compound & symmetry & system & theory & remark & net magnetization [μ_B/atom] \\
\hline
rhombohedral Co$_{3}$AlRu$_{3}$ & R3m, No. 160 & ε_[0001] = -3.6%, uniaxial & PBEsol & not the ground state & 0.55 \\
cubic Zn$_{6}$RhMn & Fm$\bar{3}$m, No. 225 & - & r2SCAN & - & 0.37 \\
Ba2RuCdO6 & Fm-3m & - & PBEsol & - & 0.20 \\
tetragonal MnGe$_{2}$SeTe$_{2}$ & I4/mmm, No. 139 & - & r2SCAN+rVV10 & not the ground state & 0.83 \\
tetragonal PtFe$_{4}$Mn$_{4}$ & I4/mmm, No. 139 & - & r2SCAN & - & 2.04 \\
orthorhombic BiIn$_{3}$Au$_{2}$Co$_{10}$ & Pmmm, No. 47 & - & PBEsol & - & 0.68 \\
Pt5Ni & P4/mmm & spins alternating (110) planes & LDA & doubtful & 0.00 \\
monoclinic Co$_{2}$Fe$_{3}$Mn$_{2}$ & Cm, No. 8 & under +1.8% shear between [010] and [001] & HSE06 & - & 2.72 \\
hexagonal Ni$_{4}$PtSr & P$\bar{6}$m2, No. 187 & - & PBEsol & - & 0.24 \\
CaNi3SiGe3O12 & R-3 & - & PBEsol & doubtful: the cell isn't fully relaxed & 0.00 \\
cubic MnCrVGe & F$\bar{4}$3m, No. 216 & ε_[110] = -3.6%, uniaxial & WC & doubtful: differences from other cells or methods may come from unequal k-meshes, smearings or other settings & 0.44 \\
cubic FeRuBa$_{2}$O$_{6}$ & Fm$\bar{3}$m, No. 225 & ε_[111] = +1.5%, uniaxial & r2SCAN & - & 0.80 \\
Co7Pd2 & P-62m & - & LDA & - & 1.33 \\
triclinic C$_{20}$H$_{12}$N$_{4}$NiS$_{8}$ & P$\bar{1}$, No. 2 & P = 1 GPa & rVV10 & - & 0.02 \\
orthorhombic NiPdCo$_{6}$ & Pmm2, No. 25 & - & r2SCAN-L & - & 1.41 \\
cubic PtFe$_{4}$Hf & F$\bar{4}$3m, No. 216 & spin-parallel state & PBEsol & - & 1.29 \\